{"compound": "LaYO2(O2)", "space_group": "Cm", "system": "(0 1 0) face", "method": "the study of adsorption in HSE06 (starting from r2SCAN's structures)", "HSE06 ΔE_ads(H) [eV]": -1.06}
{"compound": "Mg2ZnO3(1 1 0)", "space_group": "Cmc2_1", "method": "the study of adsorption in HSE06 (starting from r2SCAN's structures)", "remark": "at this coverage", "HSE06 ΔE_ads(H) [eV]": 0.784}
{"compound": "In2SnSe(1 1 0)", "space_group": "I-42d", "method": "the study of adsorption in HSE06 (starting from r2SCAN+rVV10's structures)", "HSE06 ΔE_ads(H) [eV]": 0.47}
{"compound": "ordered Hf0.5Zr0.5N(10-14)", "space_group": "R-3m", "method": "the study of adsorption in HSE06 (starting from r2SCAN's structures)", "HSE06 ΔE_ads(H) [eV]": -0.368}